Simulation summary

Crystal  Functional  Remark  Result  measured
Pd (111) [Fm-3m] contact to ZnAl2S4 (110) [Fd-3m], coincidence cell 2  r2SCAN+rVV10 with HSE06 band edges  this method failed a lab check: a barrier's change between two metals on one substrate  φBn 1.43 eV; φBp 1.99 eV  -
Al (110) [Fm-3m] contact to InGa3N4 (010) [Cm] [wurtzite (11-20)]  r2SCAN+rVV10 with HSE06 band edges  this method failed a lab check: a barrier's change between two metals on one substrate  φBn 0.183 eV; φBp 2.00 eV  -
LuMg (100) [Pm-3m] contact to Sr3Ti2O7 (001) [I4/mmm]  r2SCAN+rVV10 with HSE06 band edges  this method failed a lab check: a barrier's change between two metals on one substrate  φBn -0.00750 eV; φBp 3.46 eV  -
monolayer HfSe2 on ZrN(100)  r2SCAN+rVV10 with HSE06 band edges  this method failed a lab check: a barrier's change between two contacts, against spectra  φBn 0.135 eV; φBp 1.00 eV  -
NbPd3 (001) [I4/mmm] contact to CaZrO3 (010) [Pnma]  r2SCAN+rVV10 with HSE06 band edges  this method failed a lab check: a barrier's change between two metals on one substrate  φBn 1.65 eV; φBp 3.99 eV  -
Pa-3 CoS2(100) on I-4 Cu2ZnSnSe4(100)  r2SCAN+rVV10 with HSE06 band edges  this method failed a lab check: a barrier's change between two metals on one substrate  φBn 0.354 eV; φBp 0.409 eV  -
ScAl3 (110) [Pm-3m] contact to LiAlGe (110) [F-43m]  r2SCAN+rVV10 with HSE06 band edges  this method failed a lab check: a barrier's change between two metals on one substrate  φBn 0.247 eV; φBp 0.0777 eV  -
YSi2 (001) [I4_1/amd] contact to Ag2O (110) [Pn-3m]  r2SCAN+rVV10 with HSE06 band edges  this method failed a lab check: a barrier's change between two metals on one substrate  φBn 0.201 eV; φBp 0.829 eV  -
BaAg2 (011) [Imma] contact to Al5C3N (0001) [P6_3/mmc]  r2SCAN+rVV10 with HSE06 band edges  this method failed a lab check: a barrier's change between two metals on one substrate  φBn 0.218 eV; φBp 2.08 eV  -
Au (100) [Fm-3m] contact to RuTe2 (100) [Pa-3]  r2SCAN+rVV10 with HSE06 band edges  this method failed a lab check: a barrier's change between two metals on one substrate  φBn -0.313 eV; φBp 1.01 eV  -
TaC (100) [Fm-3m] contact to RbAlF4 (001) [P4/mbm]  r2SCAN+rVV10 with HSE06 band edges  this method failed a lab check: a barrier's change between two metals on one substrate  φBn 5.49 eV; φBp 4.17 eV  -
PtTe2 (0001) [P-3m1] contact to LaAsTe (100) [Pnma]  r2SCAN+rVV10 with HSE06 band edges  this method failed a lab check: a barrier's change between two metals on one substrate  φBn 0.438 eV  -
Dy (10-11) [P6_3/mmc] contact to CaO (100) [Fm-3m]  r2SCAN+rVV10 with HSE06 band edges  this method failed a lab check: a barrier's change between two metals on one substrate; 4f levels left out  φBn 0.537 eV; φBp 4.77 eV  -
CoB (210) [Pnma] contact to CaGeN2 (001) [I-42d]  r2SCAN+rVV10 with HSE06 band edges  this method failed a lab check: a barrier's change between two metals on one substrate  φBn 2.34 eV; φBp 1.67 eV  -
Pt(111) on KCl(110) (rock salt structure)  r2SCAN+rVV10 with HSE06 band edges  -  φBn 3.42 eV  -
WB (001) [I4_1/amd] contact to Cs2S3 (010) [Cmc2_1]  r2SCAN+rVV10 with HSE06 band edges  this method failed a lab check: a barrier's change between two metals on one substrate  φBn 1.41 eV; φBp 1.01 eV  -
Ti3AlN (110) [Pm-3m] contact to Ga7Te10 (01-12) [R32]  r2SCAN+rVV10 with HSE06 band edges  this method failed a lab check: a barrier's change between two metals on one substrate  φBn 0.851 eV; φBp 0.637 eV  -
Ru contact to Si (111)  r2SCAN with HSE06 band edges  -  φBn 0.597 eV; φBp 0.522 eV  Ru on Si: Schottky barrier for electrons 0.76 eV (300 K, n-type; average where reported values spread)
I-4 Ni3P(110) on Pm-3m BaZrO3(100)  r2SCAN+rVV10 with HSE06 band edges  this method failed a lab check: a barrier's change between two metals on one substrate  φBn 1.46 eV; φBp 3.22 eV  -
Ti6O (0001) [P-31c] contact to MoS2 (0001) [P6_3/mmc]  r2SCAN+rVV10 with HSE06 band edges  this method failed a lab check: a barrier's change between two metals on one substrate  φBn 0.699 eV; φBp 0.747 eV  -
NbN (10-11) [P-6m2] contact to Sb2S3 (100) [Pnma]  r2SCAN+rVV10 with HSE06 band edges  this method failed a lab check: a barrier's change between two metals on one substrate  φBn 0.179 eV; φBp 1.61 eV  -
PdHg (101) [P4/mmm] contact to RuSb2 (010) [Pnnm]  r2SCAN+rVV10 with HSE06 band edges  this method failed a lab check: a barrier's change between two metals on one substrate  φBn -0.0633 eV; φBp 0.585 eV  -
NbSe2 (0001) [P6_3/mmc] contact to La2GeI2 (0001) [R-3m]  r2SCAN+rVV10 with HSE06 band edges  this method failed a lab check: a barrier's change between two metals on one substrate  φBn 0.489 eV; φBp 0.146 eV  -
Tl (10-10) [P6_3/mmc] contact to Si3Ge (210) [P-4m2] [diamond structure (310)]  r2SCAN+rVV10 with HSE06 band edges  this method failed a lab check: a barrier's change between two metals on one substrate  φBn 0.589 eV; φBp 0.236 eV  -
P4/mbm Nb3Si2(100) on Pmn21 Te2SO7(010)  r2SCAN+rVV10 with HSE06 band edges  this method failed a lab check: a barrier's change between two metals on one substrate  φBn 1.91 eV; φBp 2.91 eV  -
Rh (100) [Fm-3m] contact to MgO (100) [Fm-3m]  r2SCAN+rVV10 with HSE06 band edges  this method failed a lab check: a barrier's change between two metals on one substrate  φBn 3.73 eV; φBp 2.97 eV  -
Al (111) [Fm-3m] contact to La2Pd2O5 (110) [P4_2/m]  r2SCAN+rVV10 with HSE06 band edges  this method failed a lab check: a barrier's change between two metals on one substrate  φBn 0.758 eV; φBp 2.10 eV  -
P6/mmm LaCu2(0001) on Ama2 Sr2GeSe4(100)  r2SCAN+rVV10 with HSE06 band edges  this method failed a lab check: a barrier's change between two metals on one substrate  φBn 0.173 eV; φBp 2.46 eV  -
Cu (100) [Fm-3m] contact to GdAlO3 (100) [Pnma]  r2SCAN+rVV10 with HSE06 band edges  this method failed a lab check: a barrier's change between two metals on one substrate; 4f levels left out  φBn 2.86 eV; φBp 3.98 eV  -
Fm-3m Co2FeGa(110) on Pnma PrScO3(100)  r2SCAN+rVV10 with HSE06 band edges  this method failed a lab check: a barrier's change between two metals on one substrate; 4f levels left out  φBn 2.65 eV; φBp 3.41 eV  -
Pm-3m ScPd3(111) on R-3m MgB9N(0001)  r2SCAN+rVV10 with HSE06 band edges  this method failed a lab check: a barrier's change between two metals on one substrate  φBn 1.03 eV; φBp 1.32 eV  -
monolayer MoTe2 on Cr(110)  r2SCAN+rVV10 with HSE06 band edges  this method failed a lab check: a barrier's change between two contacts, against spectra  φBn 0.718 eV; φBp 0.658 eV  -